DFT results

vdW-DF2 predicts that Ag1 Al8 Au1 Ni2 Sr4 (Cm) (remark: doubtful: it includes the strain energy of another functional's geometry) has an enthalpy of mixing ΔH_mix from the Amm2 end members Sr2NiAuAl4 and Sr2NiAgAl4 of 0.525 meV/atom.